crystal; space group; functional; average electron effective mass [m0]
orthorhombic Na₃PSe₄; Pmn2₁; MS0; 0.46